Simulation summary

the aqueous equilibrium [Pt(C3H2O4)(H2O)2] + C3H2O4²⁻ ⇌ [Pt(C3H2O4)2]²⁻ + 2 H2O, ligand, in any protonation state: malonate by ωB97M-V/SMD//B3LYP-D4 with 12 explicit outer waters (remark: this method missed its lab check; the method's mean absolute error on like measurements is 2.5 log units) -> base-10 logarithm of the binding constant K at 25 °C 6.4, ΔG° of reaction at 25 °C -36.6 kJ mol⁻¹